B2Se2ClF (Amm2) | SevenNet-l3i5+D3(BJ) (machine-learned potential) | enthalpy of formation -0.82 eV/atom
WHfS$_3$Se (P3m1) | r²SCAN+rVV10 | density of electronic states g(E) within roughly 0.2 eV on either side of the Fermi level 0.241 states/eV per atom
Mn$_3$CoSn$_8$ (P422) | r²SCAN | lowest optical phonon frequency at Γ (imaginary shown as negative) 62.17 1/cm
Cu2HgSnSTe3 (Cm), at 3 GPa | HSEsol | volume per atom 25.7 Å³/atom
Cu3Au-type MnNi$_3$, under biaxial strain of -0.8% in the (001) plane | LDA | density of electronic states g(E) within roughly 0.2 eV on either side of the Fermi level 1.342 states/eV per atom | average Fermi velocity 2.095 10⁵ m/s | electron spin polarization in an energy window around E$_F$ 19.88 % | maximum local spin moment 2.874 Bohr magnetons [measured: unstrained MnNi3 (Pm-3m): ordered moment 3.2 μB (for Mn, ordered alloy)]
CaRuNiSi$_2$ (I$\bar{4}$m2), cell parameters taken from CaRuPtSi$_2$ | LAK | density of electronic states g(E) within roughly 0.2 eV on either side of the Fermi level 0.434 states/eV per atom
MoGeAs (P4/nmm) | MACE-MPA-0 (machine-learned potential) | Voigt–Reuss–Hill shear modulus 61.65 GPa | Young's modulus (Voigt–Reuss–Hill average) 167.5 GPa | elastic stiffness coefficient c$_{11}$ 251.4 GPa | elastic stiffness coefficient c$_{12}$ 220.6 GPa | elastic stiffness coefficient c$_{13}$ 128.0 GPa | elastic stiffness coefficient c$_{33}$ 324.9 GPa
NdInOSe$_2$ (P4/nmm) | GGA-PBEsol | net magnetic moment μ 0.58 μB/atom
ZrTiTe4 (C2/m), at 1 GPa | HSE06+D3(BJ) | calculated E$_g$ 0.00 eV
GaAl$_3$N$_3$As (Pm), uniaxial [100] strain of +1.6%, laterally clamped | r²SCAN | lowest optical phonon frequency at Γ (imaginary shown as negative) 98.20 1/cm
Mo$_2$RhPt (Pmmm) | GAM | volume per atom 15.1 Å³/atom
Al$_4$GeHfO$_{10}$ (Amm2) | GGA-PBEsol | volume per atom 10.5 Å³/atom